Computed values

1. In2YAlN4 (P3m1): LDA theoretical minimum vertical band gap 0.853 eV
2. Pb₂InSbO₆ (P4/mmm), lattice fixed to that of Pb₂GaSbO₆: HSE06@PBE theoretical minimum vertical band gap 3.387 eV
3. In₂Ga₃Al₃N₈ (Pm), Pm-type order, 60% pairs of dissimilar atoms: HSE06@PBE theoretical minimum vertical band gap 2.225 eV
4. Ga₂ScInO₆ (R3): rev-vdW-DF2 theoretical minimum vertical band gap 2.970 eV